DFT results

tungsten (Pm-3n), Ag_i by r2SCAN meta-GGA (remark: not checked against measurements) -> solution energy of Ag relative to bulk Ag 9.76 eV
hydroxyl-covered wurtzite-type ZnO(0001) bearing 5.6 bridge-bonded OH groups per square nanometer, surface O atom (bonded to 3 Zn, and to In of the adsorbate; level with the adsorbate-free surface's top heavy atom) beside the adsorbed product of the step O-H* + InMe2(dmp) → O-InMe(dmp)* + CH4 (dmp = 3-dimethylaminopropyl), coverage 0.92 per nm² by PBEsol ΔSCF on r2SCAN+rVV10 geometries (remark: its lab check passed, but had no case like this; the slab has an unscreened polarization field; the slab's own field lowers the top's lines by roughly 0.2 eV against the substrate's; the product may have lower forms) -> O 1s core-level binding energy (CLBE, from the surface's pre-adsorption vacuum level, aligned to one measured peak) 532.65 eV, O 1s CLS relative to the substrate component -0.88 eV